Calculated properties

[HISS] cubic Sc₂O₃, V_Sc center, 6-fold O-coordinated Sc site, mean distance 2.12 Å, total magnetic moment 0 μB for q = +1 and 1 μB for q = 0 (remark: the spin is unsure; may be a broken-symmetry spin state; such barriers missed their lab check, and real ones can be far lower): activation barrier for capture of a hole at charge 0, Marcus model = 0.00 eV
[r2SCAN meta-GGA] non-crystalline In–Ga–Zn oxide with [In]:[Ga]:[Zn] = 2:3:1, Zn atom (bonded to 4 O; 3.13 Å from the defect) at an O vacancy holding two H (charge 0; as two H on metals; the missing O was bonded to 1 In and 2 Ga; nearest metals Ga at 2.0 Å, In at 2.1 Å, Ga at 2.5 Å, In at 3.0 Å and Ga at 3.4 Å) (remark: not checked against measurements; a learned potential made the glass; with the core hole its sign may differ): Zn 1s BE shift (initial state only) vs. mean Zn BE of the defect-free film = -0.15 eV, initial-state zinc 1s core-electron binding energy minus that of the same atom without the defect = 0.02 eV